First-principles data

reaction Al(N(CH3)2)3I* → Al(N(CH3)2)2I* + N(CH3)2* on Al-terminated θ-CuAl2(001) / rev-vdW-DF2 (remark: this method puts whole depositions too far uphill) / ΔE_rxn (species adsorbed separately) -0.16 eV